Calculated properties

Formula	Space group	Case	Theory	Remark	Result
Mo(NtBu)2(NMe2)2 adsorbed on Ru(0001), with a full layer of H in fcc hollows	-	coverage 0.63 per nm², intact	r2SCAN+rVV10	not checked against measurements; at best metastable, as a reacted form is lower in r2SCAN+rVV10	adsorption energy (negative if bound) -1.12 eV
reaction Ti(N(CH3)2)2(NH2)* → Ti(N(CH3)2)2(NH)* + H* on N/Ti-terminated TiN(100)	-	-	r2SCAN+rVV10//rev-vdW-DF2	the same calculation in rev-vdW-DF2 missed its lab check	activation barrier from the adsorbed reactant 0.95 eV
amorphous InGaZnO4 of low density (5.53 g/cm³)	-	O vacancy holding one H (charge 0; as H on metal; the missing O was bonded to 2 In and 1 Ga; nearest metals Ga at 1.7 Å, In at 2.6 Å, Ga at 2.9 Å, Zn at 3.2 Å and Ga at 3.5 Å)	LAK on r2SCAN geometries	not checked against measurements; a learned potential made the glass; it may ionize in a larger cell; this form is never the stable one in HSE06	standard deviation of the whole ESR pattern from In, Ga and H hyperfine splittings 510.8 mT; standard deviation of the whole ESR pattern from In, Ga and H hyperfine splittings (without the nucleus that adds most) 35.7 mT; participation ratio of the spin (as a share of a cell of about 170 atoms) 0.051
gas-phase dissociative ionization e⁻ + Si(NH2)(NMe2)3 → Si(NH2)(NMe2)2⁺ + NMe2 + 2 e⁻	-	-	r2SCAN-D4//ωB97X-D3(BJ)	not checked against measurements	thermochemical threshold energy at 0 K 8.96 eV
the aqueous cleavage of the Si-O bond of Si(OSiH3)2(CH3)-OSiH3 (a cluster model of a low-k organosilicate) by HF with H3PO4	-	3 further explicit waters, etchant at 1 mol/L, its parts already together, associative path	LC-ωPBE-D3(BJ)/SMD//B3LYP-D4	this method missed its lab check; in ωB97M-V/SMD it lies below a neighboring minimum, so is no barrier from that side	Gibbs energy of the second transition state relative to the separated reactants (2 H transfers, 25 °C) 61.3 kJ/mol
Ca5Ge3	I4/mcm, tetragonal	cell and coordinates from the r²SCAN meta-GGA	LAK + Boltzmann transport with a constant mean free path	the same calculation in r2SCAN missed its lab check; the structure isn't fully relaxed; its Fermi surface is small, so slight doping could change this greatly	apparent carrier density from the size of the mean Hall coefficient at 295 K 0.418 ×10²² cm⁻³; Hall mobility at 295 K per nm of mean free path 0.769 cm²/(V s)
Al(CH3)2Cp adsorbed on Al/Co-terminated CoAl(110)	-	-	optB88-vdW//rev-vdW-DF2	the same calculation in rev-vdW-DF2 missed its lab check on binding energies; some starts fell apart, so it may be short-lived	harmonic free energy of adsorption at 10 Pa (200 °C) -0.03 eV; harmonic free energy of adsorption at 10 Pa (300 °C) 0.31 eV; harmonic free energy of adsorption at 10 Pa (400 °C) 0.64 eV
clean Mo(110) surface	-	C atom (bonded to 3 H and Si; one of 3 alike) of intact adsorbed SiMe3Cl, adsorbed at an areal density of 0.89/nm²	RPBE ΔSCF on r2SCAN+rVV10 geometries	its lab check passed, but had no case like this; at best metastable, as a reacted form is lower	core-level C 1s binding energy (from the Fermi level, calibrated to one measured line) 284.47 eV
bare Al(110) following bromine adsorption, 13.3 × 10¹⁴ cm⁻² Br added	-	0.90 nm² supercell	r2SCAN+rVV10	a rebuilt layer, which a real surface needn't reach	mean Bader charge (added Br bonded to 1 Al) -0.77 e; mean Br-Al bond length (added Br bonded to 1 Al) 2.253 Å
4H-SiC	P63mc	Cr on Si's site, 4H polytype, charge -2, spin 2, on the quasi-cubic site of Si, about C3v symmetry, nucleus: Cr with 4 C at 2.05 to 2.07 Å, part of the defect and with the most spin	r2SCAN on HSE06 geometries	not checked against measurements	quadrupole coupling eQVzz/h of ⁵³Cr -37.5 MHz
SiH3(NEt2) adsorbed on fluorinated monoclinic HfO2(-111), with 18.3 F per nm²	-	coverage 0.76 per nm², intact	r2SCAN+rVV10	the surface is metastable, as it has a lower form; a bond of the surface opens	deformation energy of the surface 0.32 eV; deformation energy of the adsorbate 0.11 eV; interaction energy of the deformed adsorbate and surface -1.29 eV; nonlocal dispersion term of the adsorption energy -0.42 eV
gas-phase dissociation Ti(CF3)Cl3⁺ (rearranged) → TiCl3 + CF3⁺	-	-	ωB97M-V//ωB97X-D3(BJ)	not checked against measurements	dissociation energy at 0 K 0.65 eV